DFT results

1. hexagonal wurtzite Al0.67Sc0.33N with 2.08% anion-site As doping, zero stress, single Al32Sc16N47As SQS, monodomain state: LDA (remark: not checked against measurements) piezoelectric modulus e33 2.68 C m⁻², piezoelectric modulus e31 -0.76 C m⁻², piezoelectric modulus e15 -0.27 C m⁻², e31,f -2.57 C m⁻²
2. wurtzite GaN with Ca on 8.33% of the cation sites and Zr on 8.33% of the cation sites, stress-free, one quasi-random Ga40Ca4Zr4N48 cell, single domain: r²SCAN (remark: not checked against measurements) piezoelectric modulus e33 1.07 C m⁻², piezoelectric modulus e31 -0.44 C m⁻², piezoelectric modulus e15 -0.30 C m⁻², e31,f -0.82 C m⁻²
3. wurtzite AlN with Mg on 12.5% of the cation sites and W on 4.17% of the cation sites, stress-free, one quasi-random Al40Mg6W2N48 cell, single domain: GGA-PBEsol (remark: not checked against measurements) piezoelectric modulus e33 1.95 C m⁻², piezoelectric modulus e31 -0.64 C m⁻², piezoelectric modulus e15 -0.30 C m⁻², e31,f -1.43 C m⁻²
4. hafnium-doped wurtzite Zn0.67Mg0.33O (2.08% of the cation sites) with 2.08% compensating cation vacancies, zero stress, single Zn30Mg16HfO48 SQS, monodomain state: r²SCAN+rVV10 (remark: not checked against measurements) piezoelectric modulus e33 1.93 C m⁻², piezoelectric modulus e31 -0.60 C m⁻², piezoelectric modulus e15 -0.41 C m⁻², e31,f -2.12 C m⁻²